Simulation summary

Calculations on spinel MgMn2O4 in I4_1/amd with r2SCAN yield a formation energy per atom of -2.36 eV/atom.
With HSE06, we obtain for ZnBeO2 in Pna21 a formation energy per atom of -2.17 eV/atom.
Calculations on MgCdSn2P4 in I-4 with HSE06+D3 yield a formation energy per atom of -0.25 eV/atom.
With r2SCAN, we obtain for BaBe3O4 in P-62c a formation energy per atom of -2.94 eV/atom.
With r2SCAN+rVV10, we obtain for Ga4Se in I4/m a formation energy per atom of 0.07 eV/atom.
With HSE06, we obtain for Rb2Sn2O3 in R-3m a formation energy per atom of -1.40 eV/atom.
Calculations on BaW2O6 in Cmcm with HSE06 yield a formation energy per atom of -2.35 eV/atom.
Calculations on CuMg2GaSe4 in I-4 with r2SCAN yield a formation energy per atom of -1.00 eV/atom.
Calculations on Nb3Se2 in I4/mmm with vdW-DF3-opt2 yield a formation energy per atom of -0.62 eV/atom.
With r2SCAN, we obtain for Sc3SiTe2 in C2/m a formation energy per atom of -1.20 eV/atom.
Calculations on Y4O4S3 in Cm with HSE06 yield a formation energy per atom of -3.04 eV/atom.
With r2SCAN, we obtain for YZnAsO in P4/nmm a formation energy per atom of -2.04 eV/atom.
With r2SCAN+D4, we obtain for Ge2SiAs3 in C2/m a formation energy per atom of -0.08 eV/atom.
With r2SCAN+rVV10, we obtain for K2P2S6 in Immm a formation energy per atom of -0.80 eV/atom.
Calculations on YAlCO in R-3m with rev-vdW-DF2 yield a formation energy per atom of -1.59 eV/atom.
Calculations on CaMg4Ir in Pmma with r2SCAN yield a formation energy per atom of -0.27 eV/atom.
With r2SCAN, we obtain for ordered NiGe0.5Si0.5 in P2_1/m a formation energy per atom of -0.36 eV/atom.
Calculations on ordered Hf0.5Zr0.5O2 in P2_1/c with r2SCAN+rVV10 yield a formation energy per atom of -3.77 eV/atom.
Calculations on GaPSe2S2 in C2 with r2SCAN+rVV10 yield a formation energy per atom of -0.43 eV/atom.
Calculations on Ba6Rh2Ag in P-31m with r2SCAN yield a formation energy per atom of -0.21 eV/atom.
Calculations on YZr2Bi in Cmcm with r2SCAN yield a formation energy per atom of -0.56 eV/atom.
Experimentally, P2Te2O9 (Cc) has a formation enthalpy of -2264.4 kJ/mol (298 K). With r2SCAN, we obtain for P2Te2O9 in Cc a formation energy per atom of -1.75 eV/atom.
With r2SCAN, we obtain for HfTiInN in P63mc (no spin) a formation energy per atom of -1.16 eV/atom.
With r2SCAN+rVV10, we obtain for ordered GaAs0.25P0.75 in Amm2 a formation energy per atom of -0.49 eV/atom.